DFT results

* Ca2RhSbO6 (P21/c): r²SCAN mean phonon frequency (Ca) 224 cm-1, mean phonon frequency (Rh) 242 cm-1, mean phonon frequency (Sb) 241 cm-1, mean phonon frequency (O) 432 cm-1
* hexagonal Laves phase ZrAl₂: r²SCAN mean phonon frequency (Zr) 167 cm-1, mean phonon frequency (Al) 281 cm-1
* SrCuBi (P6₃/mmc, #194): r2SCAN+rVV10 mean phonon frequency (Sr) 102 cm-1, mean phonon frequency (Cu) 119 cm-1, mean phonon frequency (Bi) 83 cm-1
* BaSr11Al4O16F4 (P422): r²SCAN mean phonon frequency (Ba) 107 cm-1, mean phonon frequency (Sr) 143 cm-1, mean phonon frequency (Al) 486 cm-1, mean phonon frequency (O) 380 cm-1, mean phonon frequency (F) 253 cm-1